First-principles data

CoSi₂, open ledge with line direction [11-2] on the (111)-oriented surface, fluorite-type, bulk-terminated, single-layer step, vicinal (597), terraces 13.2 Å, full Si-Co-Si terrace layer, termination of third-lowest energy (PBEsol, μ midway), lowest-CN atom Co at CN = 4, non-stoichiometric by −1 Si per step period, Si average over CN 9 sites within 2.76 Å by DFT (PBEsol) => atomic shift from the bulk-truncated position perpendicular to the vicinal plane (positive toward the vacuum) -0.07 angstrom, mean signed deviation of bond lengths from their bulk values -1.2 %
Rh (space group Fm-3m, No. 225), [001]-oriented step edge on the (110) face, stepped (210) face without reconstruction, monolayer steps, 4.0 Å terrace width, 11-coordinate Rh atom counting bonds up to 3.20 Å by DFT (PBEsol) => atomic shift from the bulk-truncated position perpendicular to the vicinal plane (positive toward the vacuum) 0.04 angstrom, mean signed deviation of bond lengths from their bulk values -0.5 %, centroid of the occupied d-projected DOS with respect to EF -2.95 eV
Co (space group P63/mmc), step along [0001] on the (10-10) surface, unreconstructed, terrace ending in a close pair of planes, one layer high, from the vicinal (4-1-30) surface with terraces 8.6 Å wide, second lowest-energy edge termination in PBEsol, whose least coordinated atom is Co with 5 neighbours, mean over the Co atoms with 10 neighbours within 2.92 Å by DFT (PBEsol) => atomic shift from the bulk-truncated position perpendicular to the vicinal plane (positive toward the vacuum) 0.02 angstrom, mean signed deviation of bond lengths from their bulk values -0.3 %, centroid of the occupied d-projected DOS with respect to EF -2.12 eV, magnetic moment on the atom 1.67 μ_B
HfB₂ (space group P6/mmm, No. 191), (10-10) surface plane, AlB₂-type structure, 16.3 Å slab relaxed in a 1×1 surface cell, cleaved between planes 0.91 Å apart, Hf-terminated on one side and B-terminated on the other, on the B-terminated face, for the B atom 2.42 Å below the topmost atom by r2SCAN meta-GGA (remark: r2SCAN probably overstates the clean faces' magnetism) => atomic displacement along the outward surface normal from the bulk-truncated position 0.00 angstrom, in-plane displacement from the bulk position 0.00 angstrom, Bader effective charge Q -0.84 e, minimum B-B distance 1.809 angstrom
Mg (space group P6₃/mmc, No. 194), (11-20) surface plane, 15.9 Å thick slab, relaxed (1×1) surface, cleaved between atomic layers 1.59 Å apart, Mg atom 1.46 Å below the topmost atom by r2SCAN meta-GGA => atomic displacement along the outward surface normal from the bulk-truncated position 0.05 angstrom, in-plane displacement from the bulk position 0.02 angstrom, minimum Mg-Mg distance 3.112 angstrom
AlN (space group P63mc), (11-22) surface, wurtzite structure, 18.4 Å slab, relaxed in the 1×1 cell, a corrugated cut whose sides interlock by 0.31 Å, with Al outermost on one side and N on the other, on the side cut with Al outermost, for the Al atom 1.00 Å below the outermost atom by r2SCAN meta-GGA (remark: may depend on the slab's thickness) => atomic displacement along the outward surface normal from the bulk-truncated position -0.01 angstrom, in-plane displacement from the bulk position 0.26 angstrom, Bader effective charge Q 1.79 e, minimum Al-N distance 1.88 angstrom, magnetic moment on the atom 0.08 μ_B
W (space group Im-3m), step along [0-11] (that of faces tilted towards (100)) on the (211) surface, unreconstructed, one layer high, from the vicinal (833) surface with terraces 10.0 Å wide, mean over the W atoms with 8 neighbours within 3.28 Å by DFT (PBEsol) => atomic shift from the bulk-truncated position perpendicular to the vicinal plane (positive toward the vacuum) -0.16 angstrom, mean signed deviation of bond lengths from their bulk values -2.7 %, centroid of the occupied d-projected DOS with respect to EF -2.25 eV
Pt (space group Fm-3m), kink in the B step (close-packed, with a triangular microfacet) on the (111) surface, unreconstructed, from the vicinal (13 15 7) surface with kinks 9.7 Å apart and terraces 8.0 Å wide, mean over the Pt atoms with 9 neighbours within 3.32 Å by DFT (PBEsol) => atomic shift from the bulk-truncated position perpendicular to the vicinal plane (positive toward the vacuum) 0.01 angstrom, mean signed deviation of bond lengths from their bulk values -1.0 %, centroid of the occupied d-projected DOS with respect to EF -2.85 eV